DFT results

Sr$_{4}$TiSnO$_{8}$ [C2/m, #12] | MACE-MPA-0 (machine-learned potential) (remark: doubtful: the cell and its end members may not have kept one structure) | energy of mixing ΔE$_{mix}$ (reference states: Sr$_{2}$SnO$_{4}$ and Sr$_{2}$TiO$_{4}$, both in space group Cmce): 0.897 meV per atom